crystal  symmetry  system  functional  remark  E_f [eV]
Ag₂KSbSe₄  I-42m, tetragonal  neutral K monovacancy, pure-element reservoirs, 32-atom supercell  DFT-r2SCAN  -  3.40
Al₆GaP₄As₃  R3m, rhombohedral  neutral Al on the As site (site 1 of 3), pure-element reservoirs, 42-atom supercell  PET-OMat-S (machine-learned potential)  -  3.46
ZrInSn  Cmcm  neutral Zr vacancy, 36-atom cell, from the pure elements  DFT-PBEsol  -  2.06
MoGeSi  P4/nmm, tetragonal  neutral Si monovacancy, pure-element reservoirs, 24-atom supercell  DFT-HSE06  doubtful: it includes the strain energy of another functional's geometry  3.14